Simulation summary

Q: What does r2SCAN give for PtRhScTi (F-43m)?
A: The Pt 5d PDOS per atom integrated over occupied states is 8.9 and the occupied Pt 5d band center relative to the Fermi level is -4.35 eV.

Task: estimate the r²SCAN+rVV10 result for BaCu₂GeSe₄ (P3₁21).
Answer: Ba 5p PDOS per atom integrated over occupied states 6.0, Ba 5p-band center vs. VBM (occupied states) -13.04 eV, Cu 3d PDOS per atom integrated over occupied states 9.8, Cu 3d-band center vs. VBM (occupied states) -1.91 eV, Ge 4s PDOS per atom integrated over occupied states 1.3 and Ge 4s-band center vs. VBM (occupied states) -10.10 eV

Task: estimate the r2SCAN result for F₇FrY₂ (Cmmm).
Answer: Y 4d PDOS per atom integrated over occupied states 0.9, Y 4d-band center vs. VBM (occupied states) -2.16 eV, F 2p PDOS per atom integrated over occupied states 5.6 and F 2p-band center vs. VBM (occupied states) -1.40 eV

Task: estimate the r2SCAN result for AmGaO₆Te (P-31c).
Answer: O 2p PDOS per atom integrated over occupied states 4.9 and O 2p-band center vs. VBM (occupied states) -4.13 eV

Task: estimate the r2SCAN result for Ni3Sb2Se2 (C2/m).
Answer: Se 4p PDOS per atom integrated over occupied states 4.5 and occupied Se 4p band center relative to the Fermi level -4.19 eV

Task: estimate the r2SCAN result for La3Ir4Al7 (C2/m).
Answer: La 5d PDOS per atom integrated over occupied states 2.3, occupied La 5d band center relative to the Fermi level -2.81 eV, La 4f PDOS per atom integrated over occupied states 0.2, occupied La 4f band center relative to the Fermi level -1.91 eV, Ir 5d PDOS per atom integrated over occupied states 8.1 and occupied Ir 5d band center relative to the Fermi level -2.76 eV

Task: estimate the r²SCAN+rVV10 result for AsBi₂La₄Se (P2/m).
Answer: La 5d PDOS per atom integrated over occupied states 2.0, La 4f PDOS per atom integrated over occupied states 0.2, occupied La 4f band center relative to the Fermi level -1.89 eV, Bi 6s PDOS per atom integrated over occupied states 1.6, occupied Bi 6s band center relative to the Fermi level -10.64 eV and Bi 6p PDOS per atom integrated over occupied states 3.7

Q: What does r²SCAN+rVV10 give for C₇H₅BrCl₂O₂ (P-1)?
A: The C 2p PDOS per atom integrated over occupied states is 2.6, the C 2p-band center vs. VBM (occupied states) is -5.75 eV, the H 1s PDOS per atom integrated over occupied states is 0.6, the H 1s-band center vs. VBM (occupied states) is -6.14 eV, the O 2p PDOS per atom integrated over occupied states is 4.4 and the O 2p-band center vs. VBM (occupied states) is -5.32 eV.

Q: What does r2SCAN give for CuIr₂Zr₃ (Cmmm)?
A: The Zr 4d PDOS per atom integrated over occupied states is 3.0, the occupied Zr 4d band center relative to the Fermi level is -2.95 eV, the Ir 5d PDOS per atom integrated over occupied states is 8.0, the occupied Ir 5d band center relative to the Fermi level is -3.48 eV, the Cu 3d PDOS per atom integrated over occupied states is 9.7 and the occupied Cu 3d band center relative to the Fermi level is -3.34 eV.

Task: estimate the r2SCAN result for MoTa₆ (I4/mmm).
Answer: Ta 5d PDOS per atom integrated over occupied states 4.0, occupied Ta 5d band center relative to the Fermi level -1.78 eV, Mo 4d PDOS per atom integrated over occupied states 5.4 and occupied Mo 4d band center relative to the Fermi level -1.91 eV

Q: What does r2SCAN give for InRhTb₄ (F-43m)?
A: The In 5p PDOS per atom integrated over occupied states is 2.4 and the occupied In 5p band center relative to the Fermi level is -2.14 eV.

Q: What does r²SCAN+U give for Ba₄NpO₁₂Zr₃ (Im-3m)?
A: The Zr 4d PDOS per atom integrated over occupied states is 1.8, the Zr 4d-band center vs. VBM (occupied states) is -4.23 eV, the O 2p PDOS per atom integrated over occupied states is 5.0 and the O 2p-band center vs. VBM (occupied states) is -3.28 eV.

Q: What does r2SCAN give for Ge₂In₃Mg₃Rh (P-62m)?
A: The Rh 4d PDOS per atom integrated over occupied states is 8.6, the occupied Rh 4d band center relative to the Fermi level is -2.35 eV, the In 5s PDOS per atom integrated over occupied states is 1.2, the occupied In 5s band center relative to the Fermi level is -5.92 eV, the In 5p PDOS per atom integrated over occupied states is 2.3 and the occupied In 5p band center relative to the Fermi level is -3.61 eV.

Task: estimate the r2SCAN result for CuGa₂Hf (Cmcm).
Answer: Ga 4p PDOS per atom integrated over occupied states 2.4 and occupied Ga 4p band center relative to the Fermi level -3.86 eV

Task: estimate the r2SCAN result for C₂CoLu (Amm2).
Answer: Lu 5d PDOS per atom integrated over occupied states 2.0, occupied Lu 5d band center relative to the Fermi level -4.24 eV, Lu 4f PDOS per atom integrated over occupied states 14, occupied Lu 4f band center relative to the Fermi level -4.65 eV, Co 3d PDOS per atom integrated over occupied states 7.8 and occupied Co 3d band center relative to the Fermi level -1.94 eV

Task: estimate the r²SCAN+rVV10 result for K₅Se₃ (I4/m).
Answer: K 3p PDOS per atom integrated over occupied states 6.0, K 3p-band center vs. VBM (occupied states) -13.62 eV, Se 4p PDOS per atom integrated over occupied states 5.2 and Se 4p-band center vs. VBM (occupied states) -0.84 eV

Q: What does r2SCAN give for Ni4Pt3Zn (Pmma)?
A: The Ni 3d PDOS per atom integrated over occupied states is 8.8, the occupied Ni 3d band center relative to the Fermi level is -1.99 eV, the Pt 5d PDOS per atom integrated over occupied states is 9.1, the occupied Pt 5d band center relative to the Fermi level is -3.77 eV, the Zn 3d PDOS per atom integrated over occupied states is 10 and the occupied Zn 3d band center relative to the Fermi level is -7.33 eV.

Q: What does r2SCAN give for Rh₂Si₂Y₃ (Pbcm)?
A: The Y 4d PDOS per atom integrated over occupied states is 2.0, the occupied Y 4d band center relative to the Fermi level is -2.41 eV, the Rh 4d PDOS per atom integrated over occupied states is 8.4, the occupied Rh 4d band center relative to the Fermi level is -3.00 eV, the Si 3p PDOS per atom integrated over occupied states is 3.0 and the occupied Si 3p band center relative to the Fermi level is -2.98 eV.

Task: estimate the r²SCAN+rVV10 result for V2Te3 (C2/m).
Answer: V 3d PDOS per atom integrated over occupied states 3.9, occupied V 3d band center relative to the Fermi level -1.40 eV, Te 5s PDOS per atom integrated over occupied states 1.8, occupied Te 5s band center relative to the Fermi level -11.40 eV, Te 5p PDOS per atom integrated over occupied states 4.4 and occupied Te 5p band center relative to the Fermi level -3.13 eV

Q: What does r2SCAN give for CaInIr (Pnma)?
A: The Ir 5d PDOS per atom integrated over occupied states is 8.5, the occupied Ir 5d band center relative to the Fermi level is -1.97 eV, the In 5s PDOS per atom integrated over occupied states is 1.3, the occupied In 5s band center relative to the Fermi level is -5.92 eV, the In 5p PDOS per atom integrated over occupied states is 2.2 and the occupied In 5p band center relative to the Fermi level is -3.00 eV.

Task: estimate the r²SCAN+rVV10 result for Mo₂Te₆Ti (C2/m).
Answer: Te 5p PDOS per atom integrated over occupied states 4.2 and occupied Te 5p band center relative to the Fermi level -3.01 eV

Task: estimate the r2SCAN result for NaSmGeO4 (Pnma).
Answer: Sm 5d PDOS per atom integrated over occupied states 1.2, Sm 5d-band center vs. VBM (occupied states) -2.19 eV, Ge 4s PDOS per atom integrated over occupied states 0.6, Ge 4s-band center vs. VBM (occupied states) -6.02 eV, Ge 4p PDOS per atom integrated over occupied states 1.0 and Ge 4p-band center vs. VBM (occupied states) -3.24 eV

Q: What does r2SCAN give for BiF₅Sr (C2/c)?
A: The Bi 6s PDOS per atom integrated over occupied states is 1.9, the Bi 6s-band center vs. VBM (occupied states) is -7.12 eV, the Bi 6p PDOS per atom integrated over occupied states is 0.9, the Bi 6p-band center vs. VBM (occupied states) is -4.24 eV, the F 2p PDOS per atom integrated over occupied states is 5.7 and the F 2p-band center vs. VBM (occupied states) is -2.77 eV.

Task: estimate the r2SCAN result for Ca₂GePd₂ (Fdd2).
Answer: Pd 4d PDOS per atom integrated over occupied states 9.5, occupied Pd 4d band center relative to the Fermi level -3.45 eV, Ge 4s PDOS per atom integrated over occupied states 1.6, occupied Ge 4s band center relative to the Fermi level -8.95 eV, Ge 4p PDOS per atom integrated over occupied states 3.6 and occupied Ge 4p band center relative to the Fermi level -2.89 eV

Q: What does r2SCAN give for AgBa₃Pd (Cmcm)?
A: The Ba 5p PDOS per atom integrated over occupied states is 6.0, the occupied Ba 5p band center relative to the Fermi level is -14.40 eV, the Pd 4d PDOS per atom integrated over occupied states is 9.7, the occupied Pd 4d band center relative to the Fermi level is -3.01 eV, the Ag 4d PDOS per atom integrated over occupied states is 9.9 and the occupied Ag 4d band center relative to the Fermi level is -4.86 eV.

Q: What does r²SCAN+rVV10 give for CsTe₈Ti₅ (C2/m)?
A: The Cs 5p PDOS per atom integrated over occupied states is 6.0, the occupied Cs 5p band center relative to the Fermi level is -9.50 eV, the Ti 3d PDOS per atom integrated over occupied states is 2.9, the occupied Ti 3d band center relative to the Fermi level is -2.11 eV, the Te 5s PDOS per atom integrated over occupied states is 1.8 and the occupied Te 5s band center relative to the Fermi level is -11.60 eV.

Q: What does r2SCAN give for CsNO₃ (Pmmn)?
A: The Cs 5p PDOS per atom integrated over occupied states is 6.0, the Cs 5p-band center vs. VBM (occupied states) is -6.14 eV, the N 2p PDOS per atom integrated over occupied states is 1.8, the N 2p-band center vs. VBM (occupied states) is -7.79 eV, the O 2p PDOS per atom integrated over occupied states is 4.5 and the O 2p-band center vs. VBM (occupied states) is -3.01 eV.

Q: What does r2SCAN give for Sr2Rh3ZnGa4 (P-4m2)?
A: The Rh 4d PDOS per atom integrated over occupied states is 8.6, the occupied Rh 4d band center relative to the Fermi level is -2.31 eV, the Zn 3d PDOS per atom integrated over occupied states is 9.9, the occupied Zn 3d band center relative to the Fermi level is -7.62 eV, the Ga 4s PDOS per atom integrated over occupied states is 1.3 and the occupied Ga 4s band center relative to the Fermi level is -6.67 eV.

Task: estimate the r²SCAN+U result for MnWO4 (I-4m2).
Answer: Mn 3d PDOS per atom integrated over occupied states 5.1, occupied Mn 3d band center relative to the Fermi level -2.43 eV, W 5d PDOS per atom integrated over occupied states 2.9, occupied W 5d band center relative to the Fermi level -5.75 eV, O 2p PDOS per atom integrated over occupied states 5.0 and occupied O 2p band center relative to the Fermi level -3.91 eV

Q: What does r2SCAN give for B₄Ba₂Ir₂Rh₃ (Fmmm)?
A: The B 2p PDOS per atom integrated over occupied states is 2.5 and the occupied B 2p band center relative to the Fermi level is -3.74 eV.

Q: What does r²SCAN+rVV10 give for C₂₀H₂₀N₂O₈ (P-1)?
A: The C 2p PDOS per atom integrated over occupied states is 2.7, the C 2p-band center vs. VBM (occupied states) is -4.68 eV, the H 1s PDOS per atom integrated over occupied states is 0.6, the H 1s-band center vs. VBM (occupied states) is -5.61 eV, the O 2p PDOS per atom integrated over occupied states is 4.7 and the O 2p-band center vs. VBM (occupied states) is -2.67 eV.

Task: estimate the r²SCAN+rVV10 result for C₁₄H₁₉N₃O₃ (P-1).
Answer: C 2p PDOS per atom integrated over occupied states 2.7, C 2p-band center vs. VBM (occupied states) -4.58 eV, H 1s PDOS per atom integrated over occupied states 0.7, H 1s-band center vs. VBM (occupied states) -4.85 eV, O 2p PDOS per atom integrated over occupied states 4.7 and O 2p-band center vs. VBM (occupied states) -3.45 eV